According to r2SCAN, Sn at the Σ19 (116)[1-10] symmetric tilt grain boundary in bcc Mo (one solute atom per 0.61 nm²) (remark: not checked against measurements) has a free surface segregation energy E$_{seg}$ (bulk Mo substitutional reference, as-cleaved solute site, exothermic negative) of -2.32 eV.

At the r2SCAN level, Si-segregated Mo(001)/TiN(001) coincidence interface (interfacial solute density of one atom per 0.79 nm², 8:9 surface cells in coincidence at 45°, TiN side strained by -0.7% and -0.7%) (remark: not checked against measurements; an idealized interface, with no sites tried inside the TiN) shows a ΔE$_{seg}$^s, bulk Mo substitutional site → Mo fracture surface (negative if segregation is favored) of -1.94 eV.